First-principles data

gas-phase dissociative electron attachment e⁻ + InMe2I → InMe2 + I⁻ / PBE0-D3(BJ)//ωB97X-D3(BJ) (remark: not checked against measurements) / thermochemical threshold energy at 0 K 0.22 eV
the transition state in the aqueous cleavage of the Si-Br bond of SiH(SiH3)2-Br (a cluster model of silicon after a halogen's etch) by HF, 3 further explicit waters, etchant at 1 mol/L, direct path with no adduct; at this point: Si-F forms, Si-Br breaks and 2 H transfers / B3LYP-D4/C-PCM / Si-Br distance (bond to the leaving group) 2.403 Å / magnitude of the imaginary frequency 165 cm-1 / Si-F distance (forming bond) 2.351 Å / angle between the forming bond and the bond to the leaving group 176 degrees